the gas-phase protolysis Sn(N(CH3)2)4 + HCOOH → Sn(N(CH3)2)3(HCOO) + HN(CH3)2 | ωB97X-D3(BJ) | Sn-O distance (new bond, first product): 2.09 angstrom | Mayer bond order of the new Sn-O bond in the first product: 0.81 | q<sub>Hirshfeld</sub>(Sn) in product 1: 0.69 e | new H–N bond length in the second product: 1.01 angstrom | Mayer bond order of the new H-N bond in the second product: 0.98
H interstitial in amorphous In-Zn-O (In:Zn = 1:2), independent structural model 7 with 156 atoms | HSE06 (relaxed in HSE06) + transition-state theory with r²SCAN prefactors (remark: a learned potential made the glass; the activation energy is too high, to judge by measurements; corrected for the glass's own relaxation) | log10 D (cm²/s) at 100 °C, q = +1: -15.5 | log10 D (cm²/s) at 200 °C, q = +1: -12.5 | log10 D (cm²/s) at 300 °C, q = +1: -10.6 | log10 D (cm²/s) at 400 °C, q = +1: -9.2